When the gas-phase reaction SiF → Si + F is calculated with ωB97M-V//PBE0-D3(BJ), the bond dissociation energy at 298 K (as an enthalpy) is 593.4 kJ mol⁻¹, the reaction Gibbs energy, Δ_rG, at T = 298 K and p = 1 bar is 563 kJ mol⁻¹, the reaction Gibbs energy, Δ_rG, at T = 500 K and p = 1 bar is 542 kJ mol⁻¹ and the reaction Gibbs energy, Δ_rG, at T = 700 K and p = 1 bar is 521 kJ mol⁻¹.

We ran PBEsol ΔSCF on HSE06 geometries on an O atom (bonded to 2 Si at 1.64 to 1.67 Å with an angle of 119°; 0.3 Å from the defect's centre; 1.3 Å into the amorphous Si4O5N2 from the interface) at an N vacancy (charge +1; 1.0 Å into the amorphous Si4O5N2 from the interface) in a stack of Si₄O₅N₂ on (001)-oriented Si (remark: atoms' shifts narrowly missed their lab check; one small model of the interface; atoms move off their sites) and found that its O 1s chemical shift from the average binding energy in the bulk-like region of the amorphous Si₄O₅N₂ in the absence of the defect is 0.03 eV, its initial-state contribution to the O 1s core-level shift relative to the mean line position inside defect-free amorphous Si₄O₅N₂ is 0.64 eV and its core-hole screening part of the oxygen 1s XPS peak shift from the mean position inside the defect-free amorphous Si₄O₅N₂ layer is -0.61 eV.

We ran HSE06-D3(BJ)//r²SCAN+rVV10 on the reaction Si2Cl6 → SiCl3* + SiCl3* (dissociative adsorption; SiCl3 = trichlorosilyl) on bare β-Si3N4(0001) (1.50 nm² surface cell) (remark: not checked against measurements) and found that its E_ads before reaction (negative = bound) is -4.06 eV and its reaction energy (from the separated reactants to the product, at the best site found) is -4.00 eV.

When gaseous MnO(OH)⁺ (cation of: hydroxooxomanganese) is calculated with ωB97M-V//ωB97X-D3(BJ) (remark: spin-contaminated), the 2S+1 (ground state) is 4.

We ran LDA on ZB Al₀.₆₇Sc₀.₃₃N containing germanium dopants on 12.5% of cation sites and compensating cation vacancies at a site fraction of 4.17% (cell and ions relaxed to zero stress, single Al₂₄Sc₁₆Ge₆N₄₈ SQS cell) (remark: not checked against measurements) and found that its energy relative to the wurtzite phase is 100.6 meV per formula unit.

We ran r²SCAN-D4//ωB97X-D3(BJ) on the product complex of the gas-phase silylation HfF4 + SiH2Cl2 → Hf(SiHCl2)F3 + HF (singlet) (remark: not checked against measurements) and found that its enthalpy minus the summed enthalpies of the isolated reactants, all at 298 K is 153.8 kJ mol⁻¹.

When the reaction PH2C(CH3)3(g) → PHC(CH3)3* + H* (dissociative adsorption) at the two atoms of one dimer (bare Si and bare Si) on Cl/Si(001)-(2×1), Cl-covered everywhere but the reaction site (surface cell area 2.36 nm²) is calculated with r²SCAN+rVV10, the TS distance between the P and Si atoms that become bonded is 2.31 Å, the TS distance between the H and Si atoms that become bonded is 1.96 Å, the d(P–H) at the TS (bond cleaved) is 1.60 Å and the lower bound on the imaginary mode frequency at the first-order saddle point is 821 cm⁻¹.

When gaseous SiH3OC(CF3)(CHC(CF3)(O)) is calculated with PBE0-D3(BJ), the d_min(Si-H) is 1.470 Å, the upper end of the Si-H bond length range is 1.48 Å, the d_min(C-F) is 1.320 Å and the upper end of the C-F bond length range is 1.34 Å.

When the reaction Ti(CH3CH(CH3)OH)N* → TiN* + CH3CH(CH3)OH* on N/Ti-terminated TiN(100) is calculated with rev-vdW-DF2, the d(Ti–O) at the transition state for the bond being cleaved is 3.34 Å, the magnitude of the imaginary vibrational wavenumber at the saddle point, slab kept rigid is 30 cm⁻¹, the Bader charge on the adsorbate in the transition state (net) is -0.32 e and the ΔZPE‡ (forward) is -0.02 eV.

When an Al atom (bonded to 3 O at 1.75 to 1.83 Å and 1 Al at 2.54 Å; 1.5 Å from the defect's centre; 3.1 Å into the amorphous Al2O3 from the interface at the N face (000-1) of Al0.25Ga0.75N) at an O vacancy (charge 0; 2.9 Å into the amorphous Al2O3 from the interface at the N face (000-1) of Al0.25Ga0.75N) in a stack of Al2O3 on Al0.25Ga0.75N(0001) is calculated with HSE06 ΔSCF (remark: atoms' shifts narrowly missed their lab check; one small model of the interface; the glass has partly ordered; the frozen core made Al's shifts 12% off in test molecules; includes this model's interface dipole), the Al 2p XPS chemical shift relative to the average binding energy inside defect-free Al₀.₂₅Ga₀.₇₅N is 0.20 eV.

We ran PBEsol + Boltzmann transport with a constant relaxation time on AsTiZr (space group I4/mmm, #139) (r2SCAN lattice parameters and atomic positions) (remark: the same calculation in r2SCAN missed its lab check on Hall coefficients for a constant mean free path; so anisotropic that a polycrystal's value can lie far from the mean) and found that its weak-field ordinary Hall coefficient at 295 K with the magnetic field along the a axis is 13.9 ×10⁻¹⁰ m³/C, its weak-field ordinary Hall constant at 295 K for a c-axis field (positive if hole-like) is 0.386 ×10⁻¹⁰ m³/C and its direction-averaged ordinary low-field Hall coefficient R_H at 295 K (negative for electrons) is 9.38 ×10⁻¹⁰ m³/C.

We ran PBE0-D3(BJ)/SMD//B3LYP-D4 on aqueous Y-O scission with F⁻ as the etching species (YF₂(H₂O)-OY(OH)₂(H₂O) cluster for Y₂O₃) (explicit solvation by 3 further H2O, 1 mol dm⁻³ etchant, mechanism in which the metal first coordinates the new ligand) (remark: this method missed its lab check; includes the metal's uptake of water; the metal may hold too few waters; forms with a further bridge, which can be much lower, were left out) and found that its relative Gibbs energy of the post-reaction complex (25 °C, separated reactants as zero) is -44.3 kJ mol⁻¹.

We ran HSE06 on a Si dangling bond (backed by two O and one Si) with added H near the interface of SiO2 on Si(001) (model 2) (0.9 Å into the a-SiO₂ from interface 1) (remark: one site in one model; the defect moves or rebonds away from this site; a lower structure may be missing; this method missed its lab check) and found that its BE relative to gas-phase atomic H (E_F − E_V = 0 in Si, positive = favorable binding) is 1.98 eV, its hydrogen binding energy referenced to the free atom for a Fermi level in the middle of the silicon band gap (positive when bound) is 2.54 eV and its energy gained on binding a free hydrogen atom when the Fermi level lies at the conduction band minimum of silicon is 3.11 eV.

When a Pt interstitial defect (Ptᵢ) in zirconia (space group P4₂/nmc, #137) is calculated with r²SCAN with HSE06 band edges (remark: a further charge may be stable; a lower state may be missing), the most positive stable charge state is 5 e and the lowest stable defect charge state is 0.00 e.

When the gas-phase ligand exchange Al(CH3CH(CH3)O)(CH3)2 + Si2H6 → AlH(CH3)2 + CH3CH(CH3)OSiH2SiH3 is calculated with ωB97X-D3(BJ), the reacting Al-O bond length in reactant 1 is 1.70 Å, the Mayer bond order of the reacting Al-O bond in the first reactant is 1.14, the Hirshfeld partial charge on the Al atom of the first reactant is 0.61 e, the reacting Si-H bond distance in reactant 2 is 1.49 Å, the Si–H Mayer bond order in the second reactant (reacting bond) is 0.95 and the partial atomic charge (Hirshfeld) on the reacting silicon of the second reactant is 0.2 e.

When the H-H pair (Hᵢ–Hᵢ) in monoclinic hafnium oxide (charge +1, spin 1/2, about C1 symmetry, nucleus: O with 4 Hf at 2.12 to 2.28 Å, 2.13 Å from the atom with the most spin) is calculated with DD-PBE0 on HSE06 geometries (remark: this charge is never the stable one), the ¹⁷O A_iso is -1.82 MHz, the ¹⁷O axial hyperfine parameter b with A∥ = a + 2b is -6.90 MHz, the e²qQ/h for ¹⁷O is -0.40 MHz and the integrated spin magnetization in the atom's Voronoi volume is 0.085 electrons.